Calculated properties

* initially unpassivated InP(110) with chlorine adsorbed to an areal density of 4.1 atoms/nm², 1.47 nm² surface cell: r2SCAN+rVV10 (remark: a rebuilt layer, which a real surface needn't reach; from a provisional projection) ICOHP before modification, averaged over the intact back bonds between P and lifted surface In bound to 2 added Cl -5.07 eV, post-modification average ICOHP of the intact back-bonds to P from a raised surface In coordinated to 2 added Cl -4.34 eV